{"formula": "MnP-type NiSi (101) twin boundary with Ru in place of Si", "case": "0.99 solute atoms per nm²", "xc": "RPBE", "remark": "not checked against measurements; a lower structure may exist", "E_seg at the most stable site vs. the same site type in bulk NiSi (negative if bound) [eV]": -1.18}
{"formula": "monoclinic HfO2", "sg": "P21/c", "case": "Nb on Hf's site next to interstitial O, charge 0, spin 1/2, about C1 symmetry, nucleus: O with 3 Hf at 2.05 to 2.10 Å, 4.4 Å from the atom with the most spin", "xc": "r2SCAN on HSE06 geometries", "remark": "this charge is never the stable one; the sign means little, as η is near 1", "¹⁷O quadrupole coupling constant [MHz]": -0.71}
{"formula": "α-Al₂O₃", "sg": "R-3c", "case": "substitutional Si on the Al site complexed with substitutional Ca on the Al site, charge +1, spin 1/2, about C1 symmetry", "xc": "r2SCAN on HSE06 geometries", "sum of Al atomic spin populations [electrons]": -0.01, "sum of Ca atomic spin populations [electrons]": 0.01, "sum of O atomic spin populations [electrons]": 1.00, "sum of Si atomic spin populations [electrons]": 0.00}
{"formula": "parallel-plate capacitor of wurtzite-type Al₀.₆₇Sc₀.₃₃N(0001) with both Pt(111) plates grounded", "case": "8 cation planes thick, ordered alloy with zigzag chains of the rarer cation, fcc Pt strained to fit the film, abrupt single-domain model, polarized from bottom to top, with one added N atom in the layer of cation plane 4 from the bottom, one per 55 Å², neutral cell", "xc": "RPBE on r2SCAN+rVV10 geometries", "remark": "not checked against measurements", "incorporation energy of the added N relative to N₂ at 0 K, uncorrected [eV]": 3.75}
{"formula": "zinc blende GaAs", "case": "substitutional Pd on the Ga site, net spin 3 μB at charge 0 and 2 μB at charge -1", "xc": "HISS", "remark": "the spin is unsure; from an extrapolated curve; such barriers missed their lab check, and real ones can be far lower", "height of the crossing point above the initial-state minimum in the configuration coordinate diagram, electron capture at q = 0 [eV]": 1.52, "hole capture barrier E_b (classical, CCD, initial charge state q = -1) [eV]": 0.36}
{"formula": "Al(CH₃)₃ adsorbed on F-precovered Mo(321) with 10.8 F atoms per nm²", "case": "1.11 nm² cell", "xc": "optB88-vdW//rev-vdW-DF2", "remark": "the same calculation in rev-vdW-DF2 missed its lab check on clean surfaces; a pose with a barely broken bond is lower; an adsorbed state may be short-lived; it may split as it lands", "adsorption energy ΔE_ads (exothermic negative) [eV]": -0.76}
{"formula": "complex formation equilibrium H₃PO₄ + [TiO(H₃PO₄)(H₂O)₄]²⁺ ⇌ [Ti(H₂PO₄)(H₃PO₄)(OH)(H₂O)₃]²⁺ + H₂O in aqueous medium", "case": "ligand, in any protonation state: phosphate", "xc": "r2SCAN-D4/SMD//B3LYP-D4 with no outer waters", "remark": "not checked against measurements, and ωB97M-V/SMD's mean absolute error on binding constants is 9.3 log units", "common logarithm of the reaction equilibrium constant at 25 °C": 6.4}
{"formula": "gaseous SiH2Et2", "case": "name: diethylsilane", "xc": "binary-encounter-Bethe (BEB) theory on Hartree-Fock orbitals with an ωB97M-V threshold", "remark": "this method missed its lab check", "maximum total EI cross section [Å²]": 14.9}
{"formula": "fragmentation of surface-bound SiH₃N(CH₃)₂ into surface-bound N(CH₃)₂ and SiH₃ on silicon-terminated NbSi₂(10-12) with 13.7 predeposited silicon atoms per square nanometer", "case": "1.53 nm² cell", "xc": "rev-vdW-DF2", "remark": "this method missed its lab check on clean surfaces' barriers; the layer has a lower arrangement that the search missed; the surface itself rearranges; it binds differently on the clean surface", "coverage-induced shift of the transition-state energy from its clean-surface value, both relative to the gas phase [eV]": 0.99}
{"formula": "clean β-Ga₂O₃(010) slab", "case": "surface Ga atom (bonded to 5 O; 1.7 Å below the adsorbate-free surface's top heavy atom) beside reacted AlEt3 (split into C4H10Al (on Ga and O) and C2H5 (on Ga)), coverage 0.73 per nm²", "xc": "HSE06 ΔSCF on r2SCAN+rVV10 geometries", "remark": "its lab check passed, but had no case like this; the surface is metastable, as it has a lower form; other products may be lower", "Ga 2p3/2 CLS relative to the substrate component [eV]": 0.45}
{"formula": "Si(001)-(2×1) surface terminated with hydrogen except at the reaction site", "case": "band of the symmetric Si-H stretch of SiH3 bonded to Ge (one mode per cell) at the reacting site after the step SiH3CH3(g) → SiH3* + CH3* (at the two atoms of one dimer (bare Si and bare Ge)), 2.4 nm² cell", "xc": "GGA-PBEsol", "remark": "the product may have lower forms", "ν̃_harm [cm^-1]": 2129}
{"formula": "BAs", "sg": "F-43m", "case": "C_B at the (111) CTB, a rotation twin, charge +1", "xc": "PBEsol on rescaled r2SCAN geometries (VASP)", "remark": "not checked against measurements; uncertain by about 0.005 eV from the potential step across the fault", "dopant segregation energy at the site closest to the fault plane, taken from the side of the polar fault with the lower dopant energy, negative values meaning segregation is favored [eV]": 0.007}
{"formula": "reaction Ru(EtCp)(dmpd)* → Ru(CH3C(CH)CHC(CH2)CH3)(EtCp)* + H* on Ru(10-15) precovered with 5.9 NH per nm²", "case": "1.69 nm² cell, dmpd: 2,4-dimethylpentadienyl", "xc": "r2SCAN+rVV10//rev-vdW-DF2", "remark": "the same calculation in rev-vdW-DF2 missed its lab check on clean surfaces' barriers; the layer rearranges into a higher form than its reference, and a lower one may exist; the search may have missed a lower arrangement of the layer", "forward activation barrier from the adsorbed reactant [eV]": 0.20, "energy of the activated complex relative to the reactant in the gas phase [eV]": -2.18, "coverage-induced shift of the transition-state energy from its clean-surface value, both relative to the gas phase [eV]": 2.16}
{"formula": "amorphous Ga-Zn-O with Ga:Zn = 1:1", "case": "Ga atom (bonded to 4 O; 3.41 Å from the defect) at interstitial H (charge -1; as a hydroxyl; nearest metals Zn at 2.5 Å, Zn at 2.6 Å, Zn at 3.0 Å, Ga at 3.0 Å and Zn at 3.2 Å)", "xc": "LAK on r2SCAN geometries", "remark": "such values missed their lab check; a learned potential made the glass; metals trap two of the electrons; the sign means little, as η is near 1", "⁷¹Ga quadrupolar coupling constant C_Q [MHz]": -8.8}
{"formula": "β-Si3N4(0001) with 6.0 Si-H and 6.0 NH per nm²", "case": "etch step (*N)2(*NH)SiH + HCl(g) → (*N)2(*NH)SiCl + H2(g) (HCl replacing H), 1.50 nm² cell", "xc": "r2SCAN+rVV10", "new Si-Cl bond length in the product [Å]": 2.09}
{"formula": "amorphous In-Zn-O with In:Zn = 2:1", "case": "O atom (bonded to 3 In; to 2 In and 1 Zn without the defect; 3.57 Å from the defect) at an O vacancy holding one H (charge +1; as H on metal; the missing O was bonded to 3 In and 1 Zn; nearest metals In at 2.3 Å, In at 2.4 Å, In at 2.4 Å, Zn at 2.7 Å and In at 2.9 Å)", "xc": "HSE06 on r2SCAN geometries", "remark": "such values missed their lab check; a learned potential made the glass; the structure isn't a minimum in HSE06; includes a lasting rearrangement of the glass; the sign means little, as η is near 1", "¹⁷O quadrupolar coupling constant C_Q [MHz]": 4.20}
{"formula": "GaSb", "sg": "F-43m", "case": "in tension along [110], other stresses relaxed", "xc": "r²SCAN", "[001] lateral strain at a longitudinal tensile strain of 15% [%]": -7.1, "[001] lateral strain at a longitudinal tensile strain of 17.5% [%]": -8.5, "[001] lateral strain at a longitudinal tensile strain of 20% [%]": -10.3, "[001] lateral strain at a longitudinal tensile strain of 20.6% [%]": -11.0, "[001] lateral strain at a longitudinal tensile strain of 21.2% [%]": -11.6, "[001] lateral strain at a longitudinal tensile strain of 22.5% [%]": -12.9}
{"formula": "Si₂Cl₆(ads) → SiCl₂SiCl₃(ads) + Cl(ads) on TiSi₂(111) (C54 phase, Si termination, F precoverage 13.2 nm⁻²)", "case": "1.36 nm² cell", "xc": "RPBE//rev-vdW-DF2", "remark": "the surface itself rearranges; the layer rearranges into a lower form than its reference; the layer has a lower arrangement that the search missed; counts from the reactant's rearranged layer; the top may be too high, as its layer is in a higher form than the reactant's; the search may have missed a lower arrangement of the layer; may include a further rebuilding of the surface; the layer is metastable; the barrier may be too low, as DFT didn't follow the whole path; the reactant is unbound in this method, so this means little", "forward activation barrier from the adsorbed reactant [eV]": 1.55}
{"formula": "substitutional tin (Sn_Ga) near the interface in an amorphous HfO₂-on-InGa₃Zn₂O₈ stack, both layers amorphous", "case": "0.4 Å into the amorphous InGa3Zn2O8 from interface 2, at a site bonded to 4 O, Fermi level at the VBM of amorphous InGa3Zn2O8, against grey Sn and α-Ga", "xc": "HISS", "remark": "one site in one model; a hybrid's energy for a metal is a doubtful reference; not checked against measurements", "E_f (q = +1) [eV]": -1.13, "E_f (q = 0) [eV]": 2.95}
{"formula": "clean RuAl(110) slab", "case": "Cl atom (bonded to Nb, and to Ru of the surface; one of 4 alike) of intact adsorbed NbCl5, coverage 1.00 per nm²", "xc": "RPBE ΔSCF on r2SCAN+rVV10 geometries", "remark": "not checked against measurements; at best metastable, as a reacted form is lower", "ΔE_B(Cl 2p3/2) + Φ(adsorbate-free surface), relative to the average over 5 Cl bonded to Nb in gaseous NbCl₅ [eV]": -2.54}
{"formula": "gas-phase dissociative electron attachment e⁻ + Pt(OH)(hfac) → Pt(hfac)⁻ + OH", "case": "hfac: hexafluoroacetylacetonato", "xc": "ωB97M-V//ωB97X-D3(BJ)", "remark": "not checked against measurements; a ground state's spin is unsure", "reaction threshold energy from thermochemistry at 0 K [eV]": 1.44}
{"formula": "diamond(111):H with one H bonded to every top-layer C", "case": "O atom (in OH; bonded to H, and to C of the surface) of reacted atomic O (turned into OH (with H from the slab, on C)), coverage 1.14 per nm²", "xc": "r2SCAN+rVV10", "remark": "other products may be lower", "oxygen–hydrogen bond length [Å]": 0.96, "adsorbate–substrate bond distance d(O–C) [Å]": 1.44, "height relative to the topmost heavy atom of the surface before adsorption [Å]": 1.5}
{"formula": "Fe on In's site near the interface of amorphous HfO2 on amorphous In3GaZn2O8", "case": "0.7 Å into the amorphous In3GaZn2O8 from interface 2, at a site bonded to 6 O, Fermi level at the VBM of amorphous In3GaZn2O8, against bcc Fe and tetragonal In", "xc": "HSE", "remark": "one site in one model; includes a wider rearrangement of the stack; a hybrid's energy for a metal is a doubtful reference; not checked against measurements", "E_f (q = +1) [eV]": -1.02}
{"formula": "clean, 2×1-reconstructed (001) face of germanium", "case": "band of the scissor of SiH2 bonded to C and Ge (one mode per cell) at the reacting site after the step SiH3CH3(g) → SiH2CH3* + H* (at the two atoms of one dimer (bare Ge and bare Ge)), 2.6 nm² cell", "xc": "r2SCAN+rVV10", "remark": "not checked against measurements; the product may have lower forms", "integrated IR absorption intensity per cell, polarised along the surface normal [km/mol]": 4.3}
{"formula": "CoCl₂(10-14) plus one CoCl₂ unit", "case": "reaction Co(HCOO)* + Cl* + HCOOH(g) → Co(HCOO)2* + HCl(g) at the added Co atom (originally bonded to 4 Cl), 1.49 nm² cell", "xc": "RPBE//r2SCAN+rVV10", "remark": "not checked against measurements; its electronic state is in doubt", "ΔE of ligand uptake [eV]": 0.35}
{"formula": "hexagonal La₂O₃", "case": "H interstitial defect, charge -1, D3d symmetry, local vibrational mode: the 2nd highest of 3", "xc": "r²SCAN", "ν_harm [cm^-1]": 744, "harmonic vibrational frequency (70-site supercell, single k-point) [cm^-1]": 740, "harmonic vibrational frequency of the deuterated defect (H → D) [cm^-1]": 595}
{"formula": "Si₃₂P₄O₇₄ model of phosphosilicate glass with one phosphorus atom per eight silicon atoms", "case": "reaction P-O + HBr → P-Br + H-O of one molecule with one P-O bond, at one 1.54 Å bond picked as typical, with the attacked P bonded to 4 O, and the leaving O to 1 P and 1 Si at an angle of 157° to the bond, with the molecule beside it, before it reacts", "xc": "r2SCAN+rVV10", "remark": "the glass is a bond-switching model", "separation between the P under attack and the departing O [Å]": 1.54, "P–Br distance (attacked atom to the molecule's Br) [Å]": 3.99, "distance d(Br–H) between the molecule's Br and the H being transferred [Å]": 1.43, "separation between the departing oxygen and the hydrogen being transferred [Å]": 2.54}
{"formula": "gaseous AlBr3(CO)", "case": "name: tribromo(carbonyl)aluminium", "xc": "binary-encounter-Bethe (BEB) theory on G0W0 levels//ωB97X-D3(BJ)", "remark": "not checked against measurements", "k_ion (Maxwellian electrons, k_BT = 2 eV) [m³/s]": 5e-16, "k_ion (Maxwellian electrons, k_BT = 3 eV) [m³/s]": 4.4e-15, "k_ion (Maxwellian electrons, k_BT = 5 eV) [m³/s]": 2.8e-14, "k_ion (Maxwellian electrons, k_BT = 10 eV) [m³/s]": 1.4e-13}
{"formula": "Al₀.₆₇Sc₀.₃₃N (wurtzite), Y content 16.7% of cation sites", "case": "(0001) film at -1% biaxial strain, one quasi-random Al24Sc16Y8N48 cell, uniform polarization reversal through the layered hexagonal structure", "xc": "HSE06 on r2SCAN+rVV10 geometries", "remark": "not checked against measurements", "ΔE_sw (switching barrier) [meV per formula unit]": 223.5}
{"formula": "aqueous-phase oxidation of the Si-Si bond of SiF₃-Si(SiH₃)(GeH₃)₂ (SiGe cluster model) by HO₂⁻", "case": "3 further explicit waters, etchant at 1 mol/L, multistep oxidation", "xc": "ωB97M-V/C-PCM//B3LYP-D4", "remark": "this method missed its lab check; the change with temperature is unreliable", "common logarithm of the transition-state theory (TST) rate per bond per second in 1 molar etchant at 80 °C": 7.3}
{"formula": "bare tetragonal SrTiO3(001), TiO2-ended", "case": "ordered monolayer of the sulfonic acid C6H6O3S (R-SO3H → RSO3* + H*, R = phenyl, H* on a surface anion), 2.2 molecules per nm², 2 per cell", "xc": "BEEF-vdW on rev-vdW-DF2 geometries", "remark": "not checked against measurements", "ΔE_rxn per molecule (vs uncoated surface + gas, negative if favourable) [eV]": -2.44}
{"formula": "monoclinic ZrO₂", "case": "substitutional Ge on the Zr site complexed with substitutional C on the O site, charge +2, at a 3-fold site of O, C1 symmetry, local vibrational mode: the highest of 2, mainly a stretch of O-C", "xc": "PBEsol at r2SCAN's lattice", "remark": "its lab check passed, but had no case like this", "ν_harm [cm^-1]": 1415}